With DFT-r2SCAN, we obtain for YCuSn (space group F-43m) a net magnetic moment of 0.00 μB/atom.